Relaxed structures from a DFT study of F on O's site next to Na on Zn's site in ZnO (P63mc)

They can include metastable forms, forms that only their symmetry keeps from distorting, and reference structures, such as a clean host or a free molecule. Many lattices were held, and may come from another functional. Learned potentials proposed many of the starting structures, and made any amorphous part.

A supercell with the defect (1 F, 1 Na, 35 O and 35 Zn atoms), relaxed in r2SCAN:
72
Lattice="1.6177 -8.4059 -5.2115 -1.6177 8.4059 -5.2115 9.7063 0 -5.2115" pbc="T T T"
O 8.081 -0.918 -13.676
Zn 9.683 -1.886 -13.034
Zn 8.072 0.926 -13.024
O 6.44 -1.861 -11.066
O 9.551 -1.945 -11.119
O 4.857 0.928 -11.058
O 6.473 3.72 -11.061
O 8.067 -4.709 -11.049
O 8.093 0.933 -11.045
O 8.081 6.537 -11.042
Zn 1.618 -0.953 -10.455
Zn 6.495 -3.706 -10.432
Zn 9.684 -3.726 -10.431
Zn 8.07 -0.955 -10.423
Zn 4.842 -0.937 -10.428
Zn 3.266 1.874 -10.42
Zn 6.454 1.865 -10.42
Zn 4.863 4.675 -10.431
Zn 8.064 4.688 -10.434
O 3.232 -3.757 -8.465
O 6.461 -3.74 -8.456
O 4.863 -0.928 -8.462
O 8.091 4.647 -8.468
O 4.87 4.671 -8.453
O 8.076 -6.545 -8.443
O 9.688 -3.738 -8.448
O 1.615 -0.941 -8.436
O 8.078 -0.933 -8.447
O -0.025 1.883 -8.432
O 3.262 1.876 -8.427
O 6.477 1.864 -8.447
O 1.624 4.664 -8.445
Zn 1.615 0.946 -8.047
Zn 6.466 -7.493 -7.818
Zn 4.846 -4.652 -7.797
Zn 8.077 -4.673 -7.826
Zn 1.618 -4.648 -7.795
Zn 3.253 -1.883 -7.822
Zn 6.466 -1.871 -7.82
Zn 9.71 -1.861 -7.826
Zn 4.873 0.916 -7.813
Zn 8.089 0.921 -7.819
Zn 6.479 3.733 -7.809
Zn -0.008 3.766 -7.836
Zn 3.248 3.758 -7.83
Zn 1.608 6.543 -7.825
Zn 4.863 6.54 -7.824
O 3.382 -1.947 -5.907
O 6.513 -1.875 -5.851
F 1.618 1.186 -5.925
O -0.005 3.768 -5.858
O 3.246 3.763 -5.853
O 3.236 -7.449 -5.763
O 1.614 -4.662 -5.828
O 4.876 -4.689 -5.832
O 4.85 0.912 -5.834
O 8.094 0.938 -5.848
O 1.623 6.531 -5.829
Zn 1.594 -6.514 -5.214
Zn 3.248 -3.726 -5.217
Zn 4.874 -0.978 -5.213
Na 1.614 -0.886 -5.249
Zn 8.099 -0.927 -5.218
Zn 6.482 1.848 -5.205
Zn 3.401 1.982 -5.151
Zn 1.621 4.677 -5.217
Zn -0.157 1.99 -5.147
O 4.86 -0.941 -3.237
O 0.011 1.873 -3.223
O 3.224 1.87 -3.227
O 1.616 -0.913 -3.062
Zn 1.618 0.93 -2.546

A supercell with the defect (1 F, 1 Na, 35 O and 35 Zn atoms), relaxed in HSE06:
72
Lattice="1.6177 -8.4059 -5.2115 -1.6177 8.4059 -5.2115 9.7063 0 -5.2115" pbc="T T T"
O 8.08 -0.918 -13.674
Zn 9.684 -1.885 -13.034
Zn 8.074 0.927 -13.027
O 8.066 -4.706 -11.05
O 6.439 -1.86 -11.065
O 9.552 -1.944 -11.118
O 4.855 0.928 -11.058
O 6.471 3.721 -11.059
O 8.092 0.935 -11.046
O 8.078 6.537 -11.038
Zn 1.616 -0.954 -10.458
Zn 6.493 -3.705 -10.433
Zn 9.683 -3.725 -10.433
Zn 8.071 -0.955 -10.427
Zn 4.842 -0.936 -10.426
Zn 3.265 1.875 -10.423
Zn 6.453 1.865 -10.424
Zn 4.861 4.676 -10.431
Zn 8.065 4.688 -10.434
O 3.233 -3.758 -8.463
O 6.463 -3.739 -8.454
O 4.862 -0.925 -8.46
O 8.091 4.647 -8.466
O 4.867 4.671 -8.452
O 8.077 -6.543 -8.443
O 9.691 -3.737 -8.448
O 1.616 -0.941 -8.437
O 8.079 -0.932 -8.448
O -0.021 1.882 -8.434
O 3.261 1.876 -8.429
O 6.479 1.865 -8.448
O 1.624 4.665 -8.444
Zn 1.617 0.944 -8.051
Zn 6.468 -7.491 -7.818
Zn 4.848 -4.653 -7.799
Zn 8.08 -4.67 -7.826
Zn 1.619 -4.65 -7.798
Zn 3.253 -1.883 -7.821
Zn 6.466 -1.87 -7.821
Zn 9.708 -1.86 -7.824
Zn 4.873 0.92 -7.814
Zn 8.09 0.922 -7.821
Zn 6.477 3.734 -7.813
Zn -0.007 3.765 -7.836
Zn 3.246 3.757 -7.83
Zn 1.609 6.544 -7.82
Zn 4.861 6.54 -7.825
O 3.383 -1.947 -5.906
F 1.618 1.176 -5.923
O -0.006 3.765 -5.855
O 3.245 3.759 -5.85
O 3.236 -7.449 -5.763
O 1.613 -4.661 -5.829
O 4.875 -4.689 -5.833
O 6.511 -1.874 -5.85
O 4.851 0.916 -5.833
O 8.094 0.939 -5.847
O 1.623 6.53 -5.823
Zn 1.595 -6.512 -5.216
Zn 3.249 -3.726 -5.219
Zn 4.873 -0.975 -5.214
Na 1.616 -0.899 -5.239
Zn 8.097 -0.926 -5.217
Zn 6.484 1.851 -5.207
Zn 3.398 1.977 -5.153
Zn 1.621 4.676 -5.216
Zn -0.155 1.986 -5.15
O 4.858 -0.939 -3.236
O 0.012 1.872 -3.225
O 3.226 1.87 -3.228
O 1.616 -0.914 -3.053
Zn 1.619 0.93 -2.548

A supercell with the defect (1 F, 1 Na, 35 O and 35 Zn atoms), relaxed in PBEsol:
72
Lattice="1.6177 -8.4059 -5.2115 -1.6177 8.4059 -5.2115 9.7063 0 -5.2115" pbc="T T T"
O 8.08 -0.917 -13.675
Zn 9.681 -1.888 -13.035
Zn 8.072 0.927 -13.025
O 8.065 -4.71 -11.052
O 9.544 -1.95 -11.122
O 6.437 -1.861 -11.067
O 4.857 0.927 -11.06
O 6.472 3.72 -11.061
O 8.091 0.931 -11.046
O 8.08 6.537 -11.038
Zn 1.617 -0.952 -10.452
Zn 6.496 -3.704 -10.431
Zn 9.68 -3.729 -10.432
Zn 8.069 -0.957 -10.424
Zn 4.842 -0.936 -10.425
Zn 3.266 1.872 -10.422
Zn 6.453 1.864 -10.421
Zn 4.863 4.675 -10.431
Zn 8.063 4.688 -10.432
O 3.232 -3.76 -8.465
O 6.462 -3.739 -8.456
O 9.688 -3.736 -8.45
O 4.864 -0.927 -8.461
O 8.091 4.645 -8.467
O 4.868 4.672 -8.455
O 8.076 -6.544 -8.443
O 1.616 -0.943 -8.433
O 8.08 -0.933 -8.449
O -0.026 1.884 -8.434
O 3.264 1.877 -8.43
O 6.477 1.864 -8.448
O 1.623 4.666 -8.447
Zn 1.617 0.948 -8.055
Zn 6.467 -7.493 -7.818
Zn 1.618 -4.651 -7.794
Zn 4.848 -4.654 -7.798
Zn 8.079 -4.671 -7.824
Zn 3.257 -1.886 -7.823
Zn 6.467 -1.871 -7.82
Zn 9.708 -1.861 -7.82
Zn 4.873 0.918 -7.812
Zn 8.089 0.921 -7.819
Zn 6.477 3.733 -7.811
Zn -0.008 3.767 -7.838
Zn 3.246 3.759 -7.831
Zn 1.61 6.543 -7.816
Zn 4.862 6.54 -7.824
O 3.392 -1.954 -5.91
O 6.516 -1.876 -5.852
F 1.618 1.197 -5.927
O -0.006 3.773 -5.86
O 3.247 3.767 -5.855
O 3.235 -7.449 -5.766
O 1.614 -4.66 -5.827
O 4.879 -4.692 -5.835
O 4.851 0.91 -5.834
O 8.093 0.939 -5.848
O 1.623 6.531 -5.823
Zn 1.594 -6.513 -5.214
Zn 3.252 -3.73 -5.218
Zn 4.878 -0.979 -5.212
Na 1.617 -0.889 -5.247
Zn 8.099 -0.925 -5.216
Zn 6.482 1.848 -5.204
Zn 3.409 1.989 -5.151
Zn 1.621 4.676 -5.215
Zn -0.166 1.998 -5.147
O 4.858 -0.941 -3.237
O 0.011 1.871 -3.224
O 3.225 1.869 -3.228
O 1.616 -0.917 -3.05
Zn 1.618 0.929 -2.548

A supercell with the defect (1 F, 1 Na, 35 O and 35 Zn atoms), relaxed in RPBE:
72
Lattice="1.6177 -8.4059 -5.2115 -1.6177 8.4059 -5.2115 9.7063 0 -5.2115" pbc="T T T"
O 8.086 -0.921 -13.678
Zn 9.685 -1.89 -13.03
Zn 8.068 0.922 -13.024
O 6.443 -1.857 -11.067
O 9.574 -1.934 -11.11
O 4.855 0.928 -11.058
O 6.472 3.716 -11.061
O 8.07 -4.71 -11.049
O 8.097 0.925 -11.046
O 8.083 6.538 -11.05
Zn 6.499 -3.703 -10.432
Zn 9.686 -3.722 -10.432
Zn 1.616 -0.956 -10.444
Zn 8.078 -0.959 -10.42
Zn 4.84 -0.937 -10.43
Zn 3.266 1.876 -10.414
Zn 6.458 1.858 -10.422
Zn 4.863 4.673 -10.432
Zn 8.063 4.689 -10.438
O 3.231 -3.758 -8.465
O 6.458 -3.744 -8.456
O 4.859 -0.93 -8.463
O 8.094 4.645 -8.47
O 4.873 4.671 -8.455
O 8.072 -6.547 -8.441
O 9.685 -3.738 -8.45
O 1.616 -0.945 -8.427
O 8.077 -0.935 -8.445
O -0.03 1.883 -8.425
O 3.267 1.878 -8.42
O 6.48 1.863 -8.447
O 1.623 4.664 -8.446
Zn 1.617 0.946 -8.051
Zn 6.46 -7.493 -7.818
Zn 1.619 -4.654 -7.793
Zn 4.843 -4.656 -7.795
Zn 8.076 -4.674 -7.826
Zn 3.253 -1.886 -7.816
Zn 6.464 -1.875 -7.822
Zn 9.715 -1.859 -7.836
Zn 4.878 0.914 -7.811
Zn 8.094 0.921 -7.82
Zn 6.481 3.732 -7.81
Zn -0.009 3.768 -7.838
Zn 3.249 3.762 -7.831
Zn 1.603 6.546 -7.832
Zn 4.866 6.539 -7.826
O 3.361 -1.933 -5.897
O 6.511 -1.876 -5.852
F 1.618 1.195 -5.928
O -0.003 3.773 -5.86
O 3.248 3.768 -5.854
O 3.235 -7.451 -5.756
O 1.613 -4.662 -5.825
O 4.87 -4.686 -5.829
O 4.847 0.904 -5.834
O 8.093 0.938 -5.848
O 1.62 6.533 -5.835
Na 1.615 -0.859 -5.261
Zn 1.592 -6.513 -5.207
Zn 3.242 -3.72 -5.217
Zn 4.871 -0.982 -5.209
Zn 8.1 -0.928 -5.222
Zn 6.479 1.844 -5.204
Zn 1.623 4.679 -5.218
Zn -0.161 1.994 -5.146
Zn 3.406 1.985 -5.15
O 4.86 -0.942 -3.234
O 0.018 1.868 -3.221
O 3.217 1.867 -3.225
O 1.616 -0.911 -3.094
Zn 1.618 0.922 -2.539
